First-principles data

| compound | system | theory | remark | highest local vibrational mode frequency of the defect (harmonic, frozen host) [cm⁻¹] | net Bader charge of that chlorine atom [e] |
|---|---|---|---|---|---|
| Cl on O's site in amorphous In-Ga-Zn oxide (In:Ga:Zn = 2:1:2) | charge +1, as a chloride ion, with Cl bonded to In at 2.54 Å, In at 2.55 Å, In at 2.63 Å | r²SCAN | a learned potential made the glass | 279 | -0.62 |